First-principles data

Crystal; Symmetry; System; Method; Remark; Result
Mo0.95Zr0.05S2; R3m; chemically disordered alloy; r2SCAN+rVV10; -; volume per atom 18.1 Å3/atom
monoclinic YGaO3; C2/c; (100)-oriented surface, top layer Ga, then O and 2 O, from the bulk band edges; HSE06; -; valence band maximum below the vacuum level 8.63 eV
orthorhombic Lu3AlO6; Cmc2_1; O-site vacancy, at (0.16, 0.02, 0.27) on the 8b Wyckoff position; r2SCAN with HSE06 band edges; further charges may be stable; spectral width of the emission at T = 300 K (h⁺ capture, initial q = +1) 0.65 eV
triclinic BaMnP2O7; P-1; (01-1)-oriented surface, top layer O, then O and Ba, from the bulk band edges; HSE06; -; valence band maximum below the vacuum level 6.07 eV
tetragonal La2MgCu2; P4/mbm; (110)-oriented surface, top layer half a layer of Mg, then La; r2SCAN; -; surface energy γ 0.99 J/m2
orthorhombic MgNb2O4; Pbcm; (011)-oriented surface, top layer Nb, then 2 O, from the bulk band edges; r2SCAN; -; electron affinity (EA) 1.85 eV
tetragonal TlSn2Br5; I4/mcm; (101)-oriented surface, top layer half a layer of Br, then Br and Sn; r2SCAN+rVV10; -; surface energy γ 0.23 J/m2
orthorhombic HfTiN; Cmmm; -; r2SCAN; -; volume per atom 13.8 Å3/atom
HoCuS2; Pnma; Mg on Cu's site, in the growth that favours it most; r2SCAN with HSE06 band edges; -; energy of defect formation with the Fermi level at the gap centre 1.09 eV
monoclinic strontium metaniobate; -; native Sr interstitial; r2SCAN with HSE06 band edges; further charges may be stable; spectral width of the emission at T = 300 K (h⁺ capture, initial q = +1) 0.65 eV
BiMgO3; P21/c; (001) surface, ending in O over O and 2 Bi, from the bulk band edges; r2SCAN; -; valence band maximum below the vacuum level 4.86 eV
Ca2MgWO6; P21/c; Mg on Ca's site, in the growth that favours it most; r2SCAN with HSE06 band edges; further charges may be stable; "formation energy at the VBM for charge state 0 0.85 eV; formation energy at the VBM for charge state -1 5.84 eV"
monoclinic NaCaSiO3(OH); P2_1; Si-site P, growth conditions giving the lowest defect formation energy; r2SCAN with HSE06 band edges; -; energy of defect formation with the Fermi level at the gap centre 0.70 eV
zircon-type yttrium phosphate; -; Y-site Ni; r2SCAN with HSE06 band edges; -; "(-2/-3) thermodynamic transition level above the valence band edge 7.22 eV; (-2/-3) thermodynamic transition level below the conduction band edge 0.60 eV"
triclinic ordered TiGe0.125Si0.875; P-1; (01-1)-oriented surface, top layer Ti, then Si, Si, Ti and TiGe and, on the other side, top layer TiGe, then TiSi; r2SCAN; -; "avg. surface energy γs 2.09 J/m2; mean direction-averaged surface stress (tensile positive) 1.3 N/m"
hexagonal SrPd5; P6/mmm; (10-11)-oriented surface, top layer half a layer of Pd, then Pd and SrPd2; r2SCAN; -; vacuum work function 4.25 eV